We ran r2SCAN meta-GGA on an O atom (bonded to 2 In and 1 Ga; 3.89 Å from the defect) at an O vacancy (charge +2; the missing O was bonded to 3 In; nearest metals In at 2.3 Å, In at 2.5 Å, In at 2.7 Å, Ga at 3.2 Å and Ga at 3.6 Å) in low-density non-crystalline InGaZnO$_{4}$ (mass density 4.75 g/cm³) (remark: such values missed their lab check; a learned potential made the glass) and found that its ¹⁷O NMR quadrupolar coupling parameter C_Q is 4.58 MHz and its quadrupolar asymmetry parameter η$_{Q}$ is 0.09.